Computed values

When SiCl2 adsorbed on bare monoclinic HfO2(-111) (coverage 0.76 per nm², intact) is calculated with ωB97M-V//r2SCAN+rVV10 (remark: not checked against measurements; a bond of the surface opens), the adsorption energy (negative if bound) is -1.12 eV.

When Au adsorbed on free-standing monolayer 1T-SnS2 is calculated with rev-vdW-DF2 (remark: not checked against measurements), the binding energy of the free neutral atom to the sheet (positive if bound) is 2.02 eV.

We ran HSE on Gd-doped wurtzite Al0.83Sc0.17N with Gd on 12.5% of cation sites (stress-free, one quasi-random Al34Sc8Gd6N48 cell) and found that its static permittivity perpendicular to c (at fixed strain) is 9.59 and its static permittivity along c (at fixed strain) is 12.77.

When Ir(211) bearing a Cp adlayer (1.09 nm² cell) is calculated with optB88-vdW//rev-vdW-DF2 (remark: not checked against measurements; a forced packing, past saturation), the mean formation energy per adsorbate (4.6 per nm², against CH4(g) and H2(g)) is 4.94 eV and the mean formation energy per adsorbate (5.5 per nm², against CH4(g) and H2(g)) is 5.55 eV.

We ran PBEsol on HSE06 geometries on Cl on a lattice site (ClC) in cubic diamond (carbon) (charge -2, spin 1/2, about Cs symmetry, nucleus: C with 3 C at 1.48 to 1.49 Å and 1 Cl at 2.06 Å, with the most spin) and found that its isotropic ¹³C hyperfine coupling a is 121 MHz, its axial ¹³C hyperfine coupling b (A∥ = a + 2b) is 50.3 MHz and its net spin on the atom (in its Voronoi cell) is 0.419 electrons.

We ran TASK on r2SCAN+rVV10 geometries on a zero-bias MIM junction of FE Hf0.5Zr0.5O2(001) (Pca2_1) with W(110) on both sides (8 cation planes thick, ordered alloy, bcc W strained to fit the film, abrupt single-domain model, polarization counted from cubic fluorite, with Ti in place of all the outermost cations at its top interface) (remark: not checked against measurements) and found that its difference between the polarities in the two interfaces' mean electron barrier (polarized up minus down) is -0.04 eV.

We ran HSE06 on r2SCAN+rVV10 geometries on antipolar orthorhombic (Pbca) HfO2 with uncompensated vacancies on 1.56% of the O sites (clamped to the polar phase's (111) plane at 0% biaxial strain, in its own lowest orientation, Hf32O63 cell) (remark: not checked against measurements) and found that its calculated band gap (counting any defect levels) is 2.76 eV.

We ran HSE on Ru_Pt point defect in suspended monolayer 1T-PtSe2 (remark: a hybrid suits the metal reservoir poorly; not checked against measurements) and found that its formation energy when neutral (from hcp Ru and fcc Pt) is 1.18 eV.

When the gas-phase reaction Ti(NMe2)3(SH) → Ti(NMe2)3 + SH is calculated with a collision-limit estimate on PBE0-D3(BJ) (remark: not checked against measurements), the log10 of an upper bound on the high-pressure rate constant in s⁻¹ (200 °C) is -21.3, the log10 of an upper bound on the high-pressure rate constant in s⁻¹ (300 °C) is -14.6 and the log10 of an upper bound on the high-pressure rate constant in s⁻¹ (400 °C) is -9.9.

When Ru substituting for Zn (RuZn) in B4 zinc monoxide (charge +3, spin 1/2, about Cs symmetry, nucleus: Ru with 5 O at 1.77 to 2.08 Å, part of the defect and with the most spin) is calculated with r2SCAN on HSE06 geometries, the net spin on the atom (in its Voronoi cell) is 0.674 electrons.

When an O atom (bonded to 4 In; 3.21 Å from the defect) at interstitial H (charge -1; as a hydroxyl; nearest metals In at 2.4 Å, In at 2.5 Å, In at 2.6 Å, In at 2.8 Å and In at 3.1 Å) in In2O3 in the amorphous phase is calculated with r²SCAN (remark: not checked against measurements; a learned potential made the glass; the structure isn't a minimum in HSE06; metals trap two of the electrons, and in HSE06 such forms are almost never as stable as charge +1; includes a lasting rearrangement of the glass; without the cell's charged background, about 0.2 eV higher per unit of positive charge; with the core hole its sign may differ), the initial-state O 1s binding-energy shift (relative to its element's mean in the defect-free film) is 0.65 eV and the initial-state O 1s binding-energy shift (relative to the same atom without the defect) is 0.44 eV.

We ran rev-vdW-DF2 on the reaction MoCp(CO)2(NO)* → Mo(CO)2(NO)* + (Cp)* on Mo(110) precovered with 11.4 H per nm² (1.75 nm² cell) (remark: DFT didn't follow the whole path) and found that its Mo-C distance in the transition state (breaking bond) is 3.52 Å, its magnitude of the transition state's imaginary frequency (rigid slab) is 64 cm-1, its net Bader charge on the adsorbate in the transition state is -2.95 e and its zero-point correction to the forward barrier is -0.13 eV.